First-principles data

formula & space group & case & method & remark & largest atomic magnetic moment [μB] & lowest atomic magnetic moment (negative if opposed to the largest) [μB] & net sum of the atomic magnetic moments (per 14-atom cell) [μB] \\
\hline
Rh & Fm-3m & free-standing 0.96 nm diameter [110] nanowire, 14 atoms per repeat & DFT (r2SCAN) & magnetic here, unlike the bulk, perhaps spuriously; functionals differ widely on its moments & 0.71 & 0.25 & 7.74 \\